{"formula": "NbC", "sg": "Fm3̄m", "case": "Mg atom occupying a Nb lattice site", "xc": "RPBE on r2SCAN geometries", "remark": "not checked against measurements; the ideal crystal is unstable in this method", "Mg impurity formation energy, referenced to bulk Mg and bulk Nb [eV]": 1.81}
{"formula": "WN", "sg": "Pm3̄m", "case": "Be atom occupying a N lattice site", "xc": "optB86b-vdW on r2SCAN geometries", "remark": "not checked against measurements", "dissolution energy of Be with bulk Be and N₂ as reference states [eV]": 2.02}
{"formula": "Ta₄N₅", "sg": "I4/m", "case": "Ti atom occupying a Ta lattice site", "xc": "PBEsol on r2SCAN geometries", "remark": "not checked against measurements", "Ti impurity formation energy, referenced to bulk Ti and bulk Ta [eV]": -1.26}
{"formula": "VN", "sg": "P-6m2", "case": "Si on N's site", "xc": "RPBE on r2SCAN geometries", "remark": "not checked against measurements", "dissolution energy of Si with bulk Si and N₂ as reference states [eV]": 5.85}
{"formula": "titanium interstitial in amorphous LaAlO₃", "case": "charge +1, Fermi level at mid-gap, mean over cells' lowest sites", "xc": "r2SCAN+rVV10 on r2SCAN geometries", "remark": "not checked against measurements; a learned potential made the glass; charge or spin leaves the guest in some cells", "solution energy relative to bulk Ti [eV]": -0.60, "solution energy relative to a free Ti atom [eV]": -5.47}
{"formula": "TiN", "sg": "Fm3̄m", "case": "In atom occupying a N lattice site", "xc": "RPBE on r2SCAN geometries", "remark": "not checked against measurements", "dissolution energy of In with bulk In and N₂ as reference states [eV]": 10.44}
{"formula": "MoSi₂", "sg": "I4/mmm", "case": "fluorine trapped by the molybdenum vacancy, F next to 1 Si, including the vacancy's formation, F taken from HF with release of H2, removed Mo referred to the pure element", "xc": "PBEsol on rescaled r2SCAN geometries", "remark": "not checked against measurements; vacancy energies converge slowly with the cell's size in this crystal", "E_sol (no ZPE) [eV]": 4.92, "energy of dissolution (r2SCAN ZPVE included) [eV]": 4.87}
{"formula": "germanium interstitial in amorphous ZrO₂", "case": "charge 0, mean over cells' lowest sites", "xc": "r2SCAN+rVV10 on r2SCAN geometries", "remark": "not checked against measurements; a learned potential made the glass; charge or spin leaves the guest in some cells", "solution energy relative to bulk Ge [eV]": 2.20, "solution energy relative to a free Ge atom [eV]": -1.86}
{"formula": "NbSi₂", "sg": "P6₂22", "case": "Au atom occupying a Nb lattice site, rich limits set by the pure elements or spontaneous vacancies, ignoring other compounds", "xc": "r2SCAN", "remark": "not checked against measurements", "solution energy of Au under Nb-rich conditions, relative to bulk Au [eV]": 3.82, "solution energy of Au under Si-rich conditions, relative to bulk Au [eV]": 2.21}
{"formula": "niobium interstitial in amorphous Ru₄₆W₂₈N₂₆", "case": "relaxed from the largest voids, mean over sites", "xc": "r2SCAN", "remark": "not checked against measurements; a learned potential made the glass; the glass settled further at some sites; an estimate, as the glass settled further at some sites", "solution energy relative to bulk Nb [eV]": -0.83}
{"formula": "MoN", "sg": "Pnma", "case": "Pd on Mo's site", "xc": "PBEsol on r2SCAN geometries", "remark": "not checked against measurements; the perfect host can distort, which makes this less sure", "Pd impurity formation energy, referenced to bulk Pd and bulk Mo [eV]": 2.94}
{"formula": "rhodium interstitial in amorphous HfAl₂O₅", "case": "charge -1, Fermi level at mid-gap, mean over cells' lowest sites", "xc": "r2SCAN", "remark": "not checked against measurements; a learned potential made the glass; the glass settled further in some cells", "solution energy relative to bulk Rh [eV]": 3.36, "solution energy relative to a free Rh atom [eV]": -2.04}
{"formula": "Ta", "sg": "Im3̄m", "case": "substitutional Li impurity", "xc": "PBEsol on r2SCAN geometries", "remark": "not checked against measurements", "solution energy of Li relative to bulk Li [eV]": 1.69}
{"formula": "ScAl", "sg": "Pm3̄m", "case": "sulfur trapped by the scandium vacancy, S next to 7 Sc and 3 Al, one Al atom moved from its own site to a site of Sc, including the vacancy's formation, S taken from S2 gas, removed Sc referred to the pure element", "xc": "PBEsol on rescaled r2SCAN geometries", "remark": "not checked against measurements", "E_sol (no ZPE) [eV]": -0.74, "energy of dissolution (r2SCAN ZPVE included) [eV]": -0.72}
{"formula": "TaN", "sg": "P6̄2m", "case": "Ru atom occupying a Ta lattice site, the lowest of the inequivalent sites", "xc": "optB86b-vdW on r2SCAN geometries", "remark": "not checked against measurements; may not be converged with the cell's size", "Ru impurity formation energy, referenced to bulk Ru and bulk Ta [eV]": 3.22}
{"formula": "Ti₂N", "sg": "P4₂/mnm", "case": "interstitial P atom, most stable site, P takes a site of N and pushes that atom out, P next to 6 Ti, host N displaced off the lattice sites, P taken from P2 gas", "xc": "r2SCAN+rVV10 on rescaled r2SCAN geometries", "remark": "not checked against measurements; the lowest interstitial has a host atom off its site, which may take a high barrier to reach; in the undisturbed crystal it would dissolve less, bind to vacancies more strongly and perhaps move faster", "E_sol (no ZPE) [eV]": -0.52, "energy of dissolution (r2SCAN ZPVE included) [eV]": -0.46}
{"formula": "Au", "sg": "Fm-3m", "case": "B trapped at a vacancy, B next to 5 Au, including the vacancy's formation, B taken from α-rhombohedral B", "xc": "PBEsol on rescaled r2SCAN geometries", "remark": "not checked against measurements", "E_sol (no ZPE) [eV]": 2.12}
{"formula": "Ni₂Si", "sg": "Pnma", "case": "W atom occupying a Si lattice site", "xc": "RPBE on r2SCAN geometries", "remark": "not checked against measurements", "W impurity formation energy, referenced to bulk W and bulk Si [eV]": 2.75}
{"formula": "W₂C", "sg": "P3̄1m", "case": "Hf atom occupying a W lattice site", "xc": "PBEsol on r2SCAN geometries", "remark": "not checked against measurements", "Hf impurity formation energy, referenced to bulk Hf and bulk W [eV]": -1.37}
{"formula": "TiC", "sg": "Fm3̄m", "case": "oxygen trapped by the titanium vacancy, O next to 5 Ti and 2 C, host C displaced off the lattice sites, including the vacancy's formation, O taken from O2 gas, removed Ti referred to the pure element", "xc": "r2SCAN", "remark": "not checked against measurements", "E_sol (no ZPE) [eV]": 1.37, "heat of solution with zero-point correction [eV]": 1.40}
{"formula": "Ti3SiC2", "sg": "P63/mmc", "case": "H trapped at a vacancy of Ti, the lowest of the inequivalent Ti sites, H next to 3 Ti, one Si atom moved from its own site to a site of Ti, including the vacancy's formation, H taken from H2 gas, removed Ti referred to the pure element", "xc": "PBEsol on rescaled r2SCAN geometries", "remark": "not checked against measurements", "E_sol (no ZPE) [eV]": 4.12, "energy of dissolution (r2SCAN ZPVE included) [eV]": 4.19}
{"formula": "IrO₂", "sg": "P4₂/mnm", "case": "Sb atom occupying an O lattice site, rich limits set by the pure elements or spontaneous vacancies, ignoring other compounds", "xc": "RPBE on r2SCAN geometries", "remark": "not checked against measurements", "solution energy of Sb under Ir-rich conditions, relative to bulk Sb [eV]": 5.67, "solution energy of Sb under O-rich conditions, relative to bulk Sb [eV]": 6.58}
{"formula": "TiSi₂", "sg": "Cmcm", "case": "interstitial Br atom, most stable site, Br takes a site of Si and pushes that atom out, Br next to 6 Ti and 7 Si, host Si displaced off the lattice sites, Br taken from HBr with release of H2", "xc": "r2SCAN", "remark": "not checked against measurements; the lowest interstitial has a host atom off its site, which may take a high barrier to reach", "E_sol (no ZPE) [eV]": 7.88, "heat of solution with zero-point correction [eV]": 7.88}
{"formula": "HfC", "sg": "Fm3̄m", "case": "Sn atom occupying a Hf lattice site, rich limits set by the pure elements or spontaneous vacancies, ignoring other compounds", "xc": "optB86b-vdW on r2SCAN geometries", "remark": "not checked against measurements", "solution energy of Sn under Hf-rich conditions, relative to bulk Sn [eV]": 5.43, "solution energy of Sn under C-rich conditions, relative to bulk Sn [eV]": 4.01}
{"formula": "amorphous InGaZnO4", "case": "one Ne atom, at one cell's lowest site, centred 2.15 Å from the nearest atom of the undisturbed glass, closest contact Ne to O 2.40 Å", "xc": "r2SCAN+rVV10", "remark": "not checked against measurements; a learned potential made the glass", "solution energy E_sol (gas-phase reference, negative = bound) [eV]": 0.56, "ZPE correction to E_sol [eV]": 0.04}
{"formula": "amorphous SiO2 with one OH group to six Si (modelled as Si36O75H6)", "case": "one Cl2 molecule, at one cell's lowest site, centred 3.03 Å from the nearest atom of the undisturbed glass, closest contact Cl to H 2.29 Å", "xc": "PBE0-D3(BJ) on r2SCAN+rVV10 geometries", "remark": "not checked against measurements; the glass is a bond-switching model", "solution energy E_sol (gas-phase reference, negative = bound) [eV]": -0.54}
{"formula": "Ni₂Al₃", "sg": "P3̄m1", "case": "interstitial C atom, most stable site, C taken from CH4 with release of H2", "xc": "RPBE on rescaled r2SCAN geometries", "remark": "not checked against measurements", "E_sol (no ZPE) [eV]": 4.13, "energy of dissolution (r2SCAN ZPVE included) [eV]": 3.59}
{"formula": "Ta₄N₃", "sg": "I4/mmm", "case": "interstitial Al atom, vacancy-ordered rock-salt structure", "xc": "RPBE on r2SCAN geometries", "remark": "not checked against measurements", "solution energy of Al relative to bulk Al [eV]": 5.65}
{"formula": "iridium interstitial in amorphous La₂Si₂O₇", "case": "charge +2, Fermi level at mid-gap, mean over cells' lowest sites", "xc": "DD-PBE0 on r2SCAN geometries", "remark": "not checked against measurements; a learned potential made the glass", "solution energy relative to a free Ir atom [eV]": -3.39}
{"formula": "Mo₂C", "sg": "Pbcn", "case": "Na atom occupying a Mo lattice site, rich limits set by the pure elements or spontaneous vacancies, ignoring other compounds", "xc": "PBEsol on r2SCAN geometries", "remark": "not checked against measurements", "solution energy of Na under Mo-rich conditions, relative to bulk Na [eV]": 2.85, "solution energy of Na under C-rich conditions, relative to bulk Na [eV]": 2.55}
{"formula": "NbN", "sg": "P6̄m2", "case": "interstitial Ag atom", "xc": "RPBE on r2SCAN geometries", "remark": "not checked against measurements; a lower, disordered structure isn't counted", "solution energy of Ag relative to bulk Ag [eV]": 12.89}
{"formula": "hafnium interstitial in amorphous W₃₆Si₁₄N₅₀", "case": "relaxed from the largest voids, mean over sites", "xc": "RPBE on r2SCAN geometries", "remark": "not checked against measurements; a learned potential made the glass; an estimate, as the glass settled further at some sites", "solution energy relative to bulk Hf [eV]": -2.08}